Q: What does r²SCAN give for Zr2V3Bi (space group P63/mmc)?
A: The density is 7.97 g/cm³, the energy above competing phases is 64 meV/atom, the cohesive energy is 4.76 eV/atom and the states at Fermi level is 0.63 per eV per atom.

Q: What does r2SCAN+rVV10 give for Bi4GaZn3Y (space group P3m1, No. 156)?
A: The density is 7.69 g/cm³, the energy above competing phases is 167 meV/atom, the cohesive energy is 2.63 eV/atom and the states at Fermi level is 0.14 per eV per atom.

Task: estimate the r²SCAN result for GaAuMn2 (space group Fm-3m, No. 225).
Answer: density 9.98 g/cm³, energy above competing phases 73 meV/atom, cohesive energy 3.40 eV/atom and states at Fermi level 0.48 per eV per atom

Q: What does r2SCAN+U+rVV10 give for MnWO7Se (space group P-1, No. 2)?
A: The density is 6.07 g/cm³ and the energy above competing phases is 111 meV/atom.